First-principles data

Crystal  System  Method  Remark  Transition-state energy relative to that on the clean surface, both referenced to the gas phase [eV]
reaction Ru(EtCp)2* → Ru(EtCp)* + (EtCp)* on Ru(0001) precovered with 0.6 (EtCp) per nm²  1.59 nm² cell  RPBE//rev-vdW-DF2  the clean surface's value is doubtful; DFT didn't follow the whole path  0.00
dissociation of adsorbed CO$_{2}$ into adsorbed CO and O on C-precovered Mo(110) (5.3 C atoms per nm²)  1.12 nm² cell  RPBE//rev-vdW-DF2  the layer has a lower arrangement that the search missed; the surface itself rearranges  -0.48